First-principles data

Q: What does DFT (PBEsol) give for a (100) slab of AlSiSrZn₂ [I4mm, No. 107] (thickness t = 6.4 Å)?
A: The work function is 3.7 eV.